Q: What does r2SCAN meta-GGA give for Osᵢ diffusion in AlTa₂C (P6₃/mmc)?
A: The Os magnetic moment in the lowest-energy configuration is 0 Bohr magnetons, the ground-state relaxation volume is 12.6 Å^3, the nearest osmium-aluminum separation in the lowest-energy state is 2.34 Å and the nearest osmium-tantalum separation in the lowest-energy state is 2.64 Å.